Simulation summary

Fr2ScAgCl6 (space group Fm-3m)
functional: PET-MAD-S 1.6+D3(BJ) (machine-learned potential)
compression modulus: 31 GPa

TlCuS (space group P4/nmm)
functional: DFT-LDA
compression modulus: 41 GPa

Zn4SeSTe2 (space group I-4)
functional: DFT (PBEsol)
compression modulus: 60 GPa

V2FeNiSn2 (space group I-42d)
functional: r2SCAN meta-GGA
compression modulus: 158 GPa

PbCaGeO₄ (space group Fdd2, no. 43)
functional: DFT (PBEsol)
compression modulus: 85 GPa

RhLa₃O₇ (space group Cmcm, no. 63)
functional: MACE-MPA-0 (machine-learned potential)
compression modulus: 105 GPa

Ni₃PtSc₄ (space group R3̄m, no. 166)
functional: DFT (PBEsol)
compression modulus: 127 GPa

Cd3Hg2STe4 (space group P1)
functional: Stillinger-Weber (force field)
compression modulus: 45 GPa

Fe₅Cr₃V (space group Imm2, no. 44)
functional: MACE-MPA-0 (machine-learned potential)
compression modulus: 169 GPa

TaHfC₂ (space group P4/nmm, no. 129)
functional: PET-OMat-S (machine-learned potential)
compression modulus: 269 GPa

TiCoSn (space group P63/mmc)
functional: DFT (PBEsol)
compression modulus: 159 GPa

FrAgSnCl5F (space group P1)
functional: HSE06 hybrid DFT
compression modulus: 9 GPa

Hf₃CSb (space group Cmcm, no. 63)
functional: MACE-MPA-0 (machine-learned potential)
compression modulus: 158 GPa

Ni3Co (space group P63/mmc)
functional: MACE-MPA-0 (machine-learned potential)
compression modulus: 214 GPa

Mo2WMn6Si3 (space group C2/m)
functional: HSE06 hybrid DFT
compression modulus: 290 GPa

Hf4Zr2GaBi2 (space group Amm2)
functional: r2SCAN meta-GGA
compression modulus: 113 GPa